According to hybrid DFT (HSE06), an YSc$_2$N$_3$(100) slab (P4/nmm) (t$_{film}$ = 6.5 Å) has a calculated smallest valence-to-conduction band gap at the same k-point of 1.803 eV.

At the DFT-LDA level, a (010) film of Cs2HOCl (about 9 Å thick (on the ordered crystal's own axes), with Rb for the outermost Cs) shows a calculated smallest valence-to-conduction band gap at the same k-point of 3.056 eV.